{"compound": "Zr8CoPd2Cd", "space_group": "P4/mmm, tetragonal", "method": "DFT-PBE", "average volume per atom [Å³ per atom]": 20.4}
{"compound": "BaPbSn2O6", "space_group": "P4/mmm, tetragonal", "method": "WC", "electron effective mass [m_e]": 0.18}
{"compound": "InGaO3", "space_group": "R3c, rhombohedral", "method": "SevenNet-l3i5 (machine-learned potential)", "formation enthalpy [eV atom⁻¹]": -1.67}
{"compound": "CaLi5", "space_group": "P6/mmm, hexagonal", "method": "DFT (LDA)", "density of states N(E) averaged over approximately EF ± 0.2 eV [states/eV per atom]": 0.604, "VRH shear modulus G [GPa]": 9.26, "E_Hill [GPa]": 23.75, "C11 [GPa]": 32.16, "C12 [GPa]": 11.78, "C13 [GPa]": 12.30}
{"compound": "ordered Sc0.5In0.5N", "space_group": "R-3m, rhombohedral", "system": "-0.75% uniaxial strain along [0001]", "method": "DFT (r2SCAN)", "mean electronic dielectric constant ε∞": 8.065}
{"compound": "YAu3", "space_group": "Pm-3m", "method": "PET-OMat-S (machine-learned potential)", "remark": "without LO-TO splitting", "top zone-centre optical mode [1/cm]": 145}
{"compound": "AlGaHfMoO8", "space_group": "Cm, monoclinic", "system": "-1.2% biaxial strain in the (010) plane", "method": "vdW-DF-C09", "calculated band gap [eV]": 1.64}
{"compound": "BaAl2", "space_group": "Fd-3m, cubic", "method": "WC", "average volume per atom [Å³ per atom]": 24.9}
{"compound": "ordered Si0.5Sn0.5", "space_group": "F-43m, cubic", "system": "at 2 GPa", "method": "LAK", "average volume per atom [Å³ per atom]": 27.5}
{"compound": "plumbous oxide (PbO)", "space_group": "P4/nmm, tetragonal", "method": "SevenNet-0 (machine-learned potential)", "remark": "doubtful: it includes the strain energy of another functional's geometry", "formation enthalpy [eV atom⁻¹]": -1.10, "experiment": "formation enthalpy -217.3 kJ/mol, or -1.126 eV/atom (litharge, 298 K)"}
{"compound": "GaAl2Sb2As", "space_group": "Imm2, orthorhombic", "system": "+0.5% biaxial strain in the (001) plane", "method": "DFT-PBE", "average volume per atom [Å³ per atom]": 28.0}
{"compound": "BiInSe2Te", "system": "nanosheet, +1% biaxial strain in its plane", "method": "DFT-PBEsol", "remark": "doubtful", "IP [eV]": 5.80}
{"compound": "ordered Mg0.375Zn0.625O", "space_group": "Pm, monoclinic", "system": "Pm order with 42% unlike pairs", "method": "DFT-PBEsol", "average volume per atom [Å³ per atom]": 11.9}
{"compound": "InGa4P3As2", "space_group": "R3m, rhombohedral", "system": "-1% biaxial strain in the (10-10) plane", "method": "DFT-PBEsol", "electron effective mass [m_e]": 0.14}
{"compound": "InGaNAs", "space_group": "P3m1, trigonal", "system": "+1.2% uniaxial strain along [0001]", "method": "DFT-PBEsol", "average volume per atom [Å³ per atom]": 19.0}
{"compound": "Cd5SeTe4", "space_group": "I-4", "system": "+1.5% uniaxial strain along [110]", "method": "DFT-PBEsol", "average volume per atom [Å³ per atom]": 32.7}
{"compound": "scandium orthoaluminate (ScAlO3)", "space_group": "C2/m, monoclinic", "method": "DFT-PBE", "calculated band gap [eV]": 4.03}
{"compound": "ordered Ga0.8Al0.2P", "space_group": "Cm, monoclinic", "method": "DFT-PBE", "d_min(Ga–first shell) [Å]": 2.382, "d_max from Ga to its first coordination shell [Å]": 2.387}
{"compound": "Ga5N2P3", "space_group": "Imm2, orthorhombic", "system": "at 3 GPa", "method": "DFT (r2SCAN)", "lattice constant a [Å]": 3.555, "cell parameter along the b axis [Å]": 18.08, "c [Å]": 4.943, "density [g cm⁻³]": 4.909, "mean nearest-neighbour (NN) spacing [Å]": 2.094, "mean distance d_avg of the 4 nearest atoms from the P site [Å]": 2.297}
{"compound": "ordered Si0.125Ge0.875", "space_group": "P-43m, cubic", "method": "GFN1-xTB (tight binding)", "VRH shear modulus G [GPa]": 34.74, "E_Hill [GPa]": 89.36, "C11 [GPa]": 105.3, "C12 [GPa]": 51.72, "C44 [GPa]": 41.36}
{"compound": "W2MoReS8", "space_group": "P-6m2", "method": "DFT (LDA)", "remark": "doubtful: it includes the strain energy of another functional's geometry", "formation enthalpy [eV atom⁻¹]": -0.89}
{"compound": "PbAl", "space_group": "R-3m, rhombohedral", "method": "PET-OMat-S (machine-learned potential)", "formation enthalpy [eV atom⁻¹]": 0.29}
{"compound": "Nd2Co5Zn2", "space_group": "R-3m, rhombohedral", "method": "DFT-PBE", "formation enthalpy [eV atom⁻¹]": -0.12}
{"compound": "CuZnO2", "space_group": "P3m1", "method": "DFT-PBE", "density of states N(E) averaged over approximately EF ± 0.2 eV [states/eV per atom]": 0.701, "mean carrier speed at the Fermi energy [10⁵ m/s]": 2.039, "VRH shear modulus G [GPa]": 31.91, "E_Hill [GPa]": 88.39, "C11 [GPa]": 178.7, "C12 [GPa]": 114.0}
{"compound": "Na2CoSnO4", "space_group": "C2/m, monoclinic", "system": "-2% biaxial strain in the (001) plane", "method": "r2SCAN+rVV10", "remark": "doubtful", "harmonic mean of the directional hole effective masses [m_e]": 5.436}
{"compound": "FeMnSSe", "space_group": "R3m, rhombohedral", "system": "-1.2% biaxial strain in the (10-10) plane", "method": "DFT-PBEsol", "lattice constant a [Å]": 3.504, "c [Å]": 16.22, "density [g cm⁻³]": 6.486, "mean nearest-neighbour (NN) spacing [Å]": 2.327, "d_min(Mn–first shell) [Å]": 2.381, "d_max from Mn to its first coordination shell [Å]": 2.595}
{"compound": "Pt3Cd3Pb2", "space_group": "Pmm2, orthorhombic", "method": "rSCAN", "remark": "doubtful: it includes the strain energy of another functional's geometry", "formation enthalpy [eV atom⁻¹]": -0.11}
{"compound": "Ti6CN5", "space_group": "P2/m, monoclinic", "method": "DFT-PBEsol", "density of states N(E) averaged over approximately EF ± 0.4 eV [states/eV per atom]": 0.380}
{"compound": "Co3Ni2Cu3Al8", "space_group": "Pmm2, orthorhombic", "system": "at 10 GPa", "method": "DFT-PBEsol", "density of states N(E) averaged over approximately EF ± 0.4 eV [states/eV per atom]": 0.372, "spin polarization near the Fermi level [%]": 4.32, "maximum local spin moment [μB]": 0.346}
{"compound": "PbTiO2S", "space_group": "P4mm, tetragonal", "system": "at 10 GPa", "method": "DFT-PBE", "remark": "without LO-TO splitting", "top zone-centre optical mode [1/cm]": 465}
{"compound": "Co3Cu3Sn2", "space_group": "R-3m, rhombohedral", "method": "MACE-MPA-0 (machine-learned potential)", "VRH shear modulus G [GPa]": 33.24, "E_Hill [GPa]": 92.84, "C11 [GPa]": 241.7, "C12 [GPa]": 106.0, "C13 [GPa]": 93.09, "C33 [GPa]": 278.1}
{"compound": "Al8AsP3Sb4", "space_group": "R3m, rhombohedral", "system": "+1% uniaxial strain along [11-20]", "method": "DFT-PBEsol", "remark": "doubtful: the gap is so narrow that the bands may be inverted", "harmonic mean of the directional hole effective masses [m_e]": 0.215}